Simulation summary

Compound; Method; Result
Mg(0001) deposited on Al-terminated Ti₂AlN(0001); r²SCAN+rVV10; "separation work 1.73 J/m^2; work of adhesion W_ad (at most 2γ_metal) 1.33 J/m^2; equilibrium contact angle 0 °; vertical distance across the interface 2.46 Å"
Fm-3m RbBr(100) on F-43m AlP(100); r²SCAN+rVV10 with HSE06 band edges; "barrier height for holes going from RbBr to AlP -1.38 eV; barrier height for electrons going from AlP to RbBr 1.72 eV"